Calculated properties

C at the Σ5 (210)[001] symmetric tilt grain boundary in bcc W, one solute atom per 0.90 nm² | RPBE (remark: only its sign in r2SCAN was checked against measurements) | ΔW<sub>sep</sub> per solute atom (Rice-Wang), solute at the most stable site of either fracture surface, negative for embrittlement -0.47 eV
(101) face of α-cristobalite (SiO<sub>2</sub>) bearing 4.9 single silanols (≡Si–OH) per square nanometre, reaction O-SiH2(NHtBu)* + H2O2 → O-SiH(NHtBu)(OH)* + H2O (oxidant's insertion; following O-H* + SiH2(NHtBu)2 → O-SiH2(NHtBu)* + tBuNH2; the grafted Si is bonded to one O of the surface), 1.63 nm² cell | r²SCAN+rVV10 | position of the slab's highest filled level on the vacuum scale prior to the reaction step -6.45 eV | slab ε<sub>LUMO</sub> referenced to the vacuum level (before reaction) -1.18 eV | outward dipole moment of the cell at the transition state relative to the unreacted surface 0.05 e Å
monoclinic ZrO<sub>2</sub>, N substituting for O complexed with Ti substituting for Zr (NO–TiZr), charge +2, spin 1/2, on the O site with 3 Zr at a mean 2.09 Å, about C1 symmetry, nucleus: Zr with 6 O at 2.05 to 2.27 Å and 1 N at 2.37 Å, 2.37 Å from the atom with the most spin | HSE06 hybrid DFT (remark: hardly checked against measurements for such a metal; the isotropic part is numerically unsure by about 3 MHz; the isotropic part lacks core polarization) | zirconium-91 principal hyperfine coupling (smallest in magnitude) 5.96 MHz | ⁹¹Zr hyperfine interaction tensor eigenvalue of second-largest magnitude 6.42 MHz | ⁹¹Zr hyperfine interaction tensor eigenvalue of greatest magnitude 7.31 MHz
reaction Ni(dmap)* → Ni* + dmap* on Al/Ni-terminated NiAl(110) precovered with 5.3 Al(CH3) per nm², 0.94 nm² cell, dmap: 1-dimethylamino-2-propoxide | optB88-vdW//rev-vdW-DF2 (remark: the same calculation in rev-vdW-DF2 missed its lab check on clean surfaces' barriers; an adsorbed state may be short-lived; the saddle has no imaginary mode on a rigid slab; a lower path may have been missed; DFT didn't follow the whole path) | reverse reaction barrier with respect to separately adsorbed products 0.92 eV
H<sub>3</sub>PO<sub>4</sub>-mediated hydrolysis of the Si-O bond in the Si(CF<sub>3</sub>)(OH)<sub>2</sub>-OSiH<sub>3</sub> cluster (low-k film or silane monolayer model) in aqueous solution, 3 further explicit waters, etchant at 1 mol/L, associative path | ωB97M-V/SMD//B3LYP-D4 (remark: this method missed its lab check) | electronic complexation energy (reactant complex minus separated reactants) -54.6 kJ/mol | electronic energy of transition state 1 (silicon–oxygen bond formation) referenced to the infinitely separated reactants -38.4 kJ/mol | E<sub>el</sub>(INT1, adduct) − E<sub>el</sub>(separated reactants) -40.2 kJ/mol | ΔE(TS2, 2 H transfers) relative to separated reactants -4.5 kJ/mol | INT2 (adduct) electronic energy relative to infinitely separated reactants -31.5 kJ/mol | relative electronic energy of TS3 (H transfer, separated reactants set to zero) -23.9 kJ/mol
diamond cubic Si (Fd-3m), S on Si's site next to Te on Si's site, in its lowest form at each charge | DD-r²SCAN | ΔV<sub>rel</sub> (q = +1, E<sub>F</sub> = E<sub>V</sub>) 12.3 Å³ | ΔV<sub>rel</sub> (q = +1, E<sub>F</sub> = E<sub>C</sub>) 9.5 Å³ | dE_f/dε_∥ ((001) biaxial strain, tension positive, charge state +1, E<sub>F</sub> = E<sub>VBM</sub>) -96 meV/% | dE_f/dε for uniaxial stress ∥ [110] (ε > 0 in tension, q = +1, E<sub>F</sub> = E<sub>VBM</sub>, min. over orientations) -79 meV/% | maximum strain derivative of the defect formation energy over orientations, uniaxial tension along [110], charge state +1, Fermi level at the VBM -11 meV/%
amorphous Ga2O3, Ga atom (bonded to 5 O; to 4 O without the defect; 2.63 Å from the defect) at interstitial H (charge -1; as H on metal; nearest metals Ga at 1.7 Å, Ga at 1.8 Å, Ga at 2.6 Å, Ga at 2.9 Å and Ga at 3.2 Å) | r2SCAN meta-GGA (remark: such values missed their lab check; a learned potential made the glass; usually not the lowest form at this charge) | NQCC C_Q for Ga-71 12.9 MHz | EFG asymmetry parameter η 0.83
monoclinic HfO<sub>2</sub> (P2<sub>1</sub>/c), Si substituting for Hf complexed with Si substituting for Hf (SiHf–SiHf), charge -2, atom: O with 1 Si at 1.66 Å and 2 Hf at 2.30 to 2.39 Å, 1.7 Å from the defect | PBEsol ΔSCF on r²SCAN geometries (remark: such values missed their lab check) | oxygen 1s core-electron binding energy minus its value at the same site in the defect-free lattice -0.53 eV | O 1s core-level binding energy shift relative to the average over O sites in the perfect crystal -0.29 eV